Simulation summary

Crystal; Case; Method; Remark; Static dielectric constant perpendicular to c at fixed strain; Static dielectric constant along c at fixed strain
C/O co-substituted wurtzite-type Al0.75Sc0.25N with anion fractions x_C = 2.08% and x_O = 2.08%; zero external stress, random alloy modelled by one Al36Sc12CN46O SQS; LDA; -; 9.42; 13.59
calcium- and silicon-codoped wurtzite Al0.67Sc0.33N, with 8.33% and 8.33% of cation sites occupied, respectively; zero external stress, random alloy modelled by one Al24Sc16Si4Ca4N48 SQS; r2SCAN; -; 10.12; 13.51
wurtzite Al0.83Sc0.17N with In on 16.7% of the cation sites; stress-free, one quasi-random Al32Sc8In8N48 cell; LDA; -; 9.58; 11.68
zinc- and silicon-codoped wurtzite AlN, with 8.33% and 8.33% of cation sites occupied, respectively; (0001) growth plane, -2% biaxial strain, disorder represented by a single quasi-random Al40Zn4Si4N48 supercell; r2SCAN+rVV10; not checked against measurements; 7.82; 9.20
Be-doped wurtzite Al0.75Sc0.25N with 6.25% cation substitution and compensating N vacancies on 2.08% of N sites; zero external stress, random alloy modelled by one Al33Sc12Be3N47 SQS; HSE06; -; 9.30; 11.61
w-Al0.75Sc0.25N with 6.25% Zr and 2.08% compensating vacancies on the cation sublattice; zero external stress, random alloy modelled by one Al32Sc12Zr3N48 SQS; PBEsol; -; 10.22; 16.32
wurtzite ZnO with Li on 8.33% of the cation sites and compensating vacancies on 4.17% of the O sites; stress-free, one quasi-random Zn44Li4O46 cell; PBEsol; not checked against measurements; 9.34; 10.32
magnesium- and molybdenum-codoped wurtzite AlN, with 12.5% and 4.17% of cation sites occupied, respectively; zero external stress, random alloy modelled by one Al40Mg6Mo2N48 SQS; r2SCAN+rVV10; -; 8.81; 11.32
wurtzite-type AlN with lutetium substituted on 16.7% of the cation sites; zero external stress, random alloy modelled by one Al40Lu8N48 SQS; PBEsol; -; 9.11; 11.38
wurtzite AlN with Sc on 41.7% of the cation sites; (0001) film at 0% biaxial strain, one quasi-random Al28Sc20N48 cell; r2SCAN; not checked against measurements; 9.81; 13.87
wurtzite-type AlN with lutetium substituted on 33.3% of the cation sites; (0001) growth plane, +1% biaxial strain, disorder represented by a single quasi-random Al32Lu16N48 supercell; r2SCAN+rVV10; not checked against measurements; 9.42; 12.77
zinc- and silicon-codoped wurtzite Al0.75Sc0.25N, with 4.17% and 4.17% of cation sites occupied, respectively; zero external stress, random alloy modelled by one Al32Sc12Si2Zn2N48 SQS; r2SCAN+rVV10; -; 9.25; 12.22
wurtzite-type AlN with lanthanum substituted on 25% of the cation sites; zero external stress, random alloy modelled by one Al36La12N48 SQS; r2SCAN+rVV10; -; 13.32; 15.26
wurtzite AlN with Zn on 25% of the cation sites and W on 8.33% of the cation sites; stress-free, one quasi-random Al32Zn12W4N48 cell; r2SCAN+rVV10; the gap is narrow, which makes responses unsure; 10.52; 11.89
wurtzite-type GaN with gadolinium substituted on 8.33% of the cation sites; (0001) growth plane, -1% biaxial strain, disorder represented by a single quasi-random Ga44Gd4N48 supercell; LDA; not checked against measurements; 10.18; 11.58
magnesium- and germanium-codoped wurtzite GaN, with 12.5% and 12.5% of cation sites occupied, respectively; zero external stress, random alloy modelled by one Ga36Mg6Ge6N48 SQS; r2SCAN+rVV10; not checked against measurements; 9.66; 10.66
calcium- and titanium-codoped wurtzite AlN, with 8.33% and 8.33% of cation sites occupied, respectively; (0001) growth plane, -2% biaxial strain, disorder represented by a single quasi-random Al40Ca4Ti4N48 supercell; PBEsol; not checked against measurements; 9.34; 11.72
wurtzite AlN with Sb on 4.17% of the cation sites; stress-free, one quasi-random Al46Sb2N48 cell; r2SCAN; -; 8.45; 10.95
wurtzite AlN with Zn on 8.33% of the cation sites and Ti on 8.33% of the cation sites; (0001) film at 0% biaxial strain, one quasi-random Al40Zn4Ti4N48 cell; r2SCAN+rVV10; not checked against measurements; 8.75; 11.44
lithium- and boron-codoped wurtzite ZnO, with 4.17% and 4.17% of cation sites occupied, respectively; zero external stress, random alloy modelled by one Zn44Li2B2O48 SQS; r2SCAN+rVV10; not checked against measurements; 8.99; 9.55
wurtzite AlN with Sc on 33.3% of the cation sites, with the dopants confined to every second basal plane; stress-free, Al32Sc16N48 cell; PBEsol; -; 10.16; 12.36
wurtzite-type GaN with gadolinium substituted on 16.7% of the cation sites; (0001) growth plane, +3% biaxial strain, disorder represented by a single quasi-random Ga40Gd8N48 supercell; r2SCAN; not checked against measurements; 11.95; 13.76
wurtzite-type AlN with scandium substituted on 16.7% of the cation sites; (0001) growth plane, -2% biaxial strain, disorder represented by a single quasi-random Al40Sc8N48 supercell; r2SCAN+rVV10; not checked against measurements; 8.39; 10.17
wurtzite-type Al0.67Sc0.33N with lanthanum substituted on 8.33% of the cation sites; (0001) growth plane, +3% biaxial strain, disorder represented by a single quasi-random Al28Sc16La4N48 supercell; PBEsol; not checked against measurements; 12.29; 19.40
wurtzite GaN with Zn on 4.17% of the cation sites and O on 4.17% of the anion sites; stress-free, one quasi-random Ga46Zn2N46O2 cell; PBEsol; not checked against measurements; 10.21; 11.29
wurtzite-type GaN with dysprosium substituted on 4.17% of the cation sites; zero external stress, random alloy modelled by one Ga46Dy2N48 SQS; PBEsol; not checked against measurements; 10.40; 11.57
wurtzite-type Al0.67Sc0.33N with gadolinium substituted on 4.17% of the cation sites; zero external stress, random alloy modelled by one Al30Sc16Gd2N48 SQS; PBEsol; -; 10.38; 14.68
w-Al0.75Sc0.25N with 18.8% Zr and 6.25% compensating vacancies on the cation sublattice; zero external stress, random alloy modelled by one Al24Sc12Zr9N48 SQS; r2SCAN; -; 11.00; 27.17
wurtzite-type Al0.67Sc0.33N with gallium substituted on 8.33% of the cation sites; (0001) growth plane, 0% biaxial strain, disorder represented by a single quasi-random Al28Sc16Ga4N48 supercell; LDA; not checked against measurements; 9.95; 13.85
zinc- and silicon-codoped wurtzite GaN, with 8.33% and 8.33% of cation sites occupied, respectively; (0001) growth plane, +2% biaxial strain, disorder represented by a single quasi-random Ga40Zn4Si4N48 supercell; LDA; not checked against measurements; 10.71; 11.37
w-Al0.75Sc0.25N with 6.25% Si and 2.08% compensating vacancies on the cation sublattice; (0001) growth plane, 0% biaxial strain, disorder represented by a single quasi-random Al32Sc12Si3N48 supercell; r2SCAN; not checked against measurements; 9.29; 12.25
wurtzite GaN with B on 4.17% of the cation sites; stress-free, one quasi-random Ga46B2N48 cell; LDA; not checked against measurements; 9.79; 10.76